* YSc2N3 in P-3m1: PBE lowest zone-center optical phonon frequency (negative if imaginary) 143.5 cm^-1
* NiAg3 in Pm-3m: PET-OMat-S (machine-learned potential) lowest zone-center optical phonon frequency (negative if imaginary) 106.9 cm^-1
* L10 TiGa: WC lowest zone-center optical phonon frequency (negative if imaginary) 198.1 cm^-1
* InGa3Se2S2 in P3m1: MACE-MPA-0+D3(BJ) (machine-learned potential) lowest zone-center optical phonon frequency (negative if imaginary) 25.17 cm^-1
* zincblende CdS in F-43m, +1.5% biaxial strain in the (111) plane: PBEsol lowest zone-center optical phonon frequency (negative if imaginary) 226.8 cm^-1
* Pt4S7Te in R3m: MACE-MPA-0 (machine-learned potential) lowest zone-center optical phonon frequency (negative if imaginary) 83.96 cm^-1
* alpha-Ti in P63/mmc: PBE lowest zone-center optical phonon frequency (negative if imaginary) 133.4 cm^-1
* HgZnSeTe in R3m, +2% uniaxial strain along [11-20]: PET-OMAD-S+D3(BJ) (machine-learned potential) lowest zone-center optical phonon frequency (negative if imaginary) 24.56 cm^-1
* D022 TaAl3 in I4/mmm: PET-OMAD-S (machine-learned potential) lowest zone-center optical phonon frequency (negative if imaginary) 168.0 cm^-1
* WMoS4 in P-6m2: PBE+D3(BJ) lowest zone-center optical phonon frequency (negative if imaginary) 32.78 cm^-1, average high-frequency dielectric constant 12.18, long-wavelength refractive index n∞ averaged over polarisation directions 3.489
* Cs3NbO8 in I-42m: PBE lowest zone-center optical phonon frequency (negative if imaginary) 32.91 cm^-1, average high-frequency dielectric constant 2.840, long-wavelength refractive index n∞ averaged over polarisation directions 1.685, signed birefringence (nε − nω) -0.013
* Pb2SbNbO6 in Amm2: MACE-MPA-0 (machine-learned potential) lowest zone-center optical phonon frequency (negative if imaginary) -43.67 cm^-1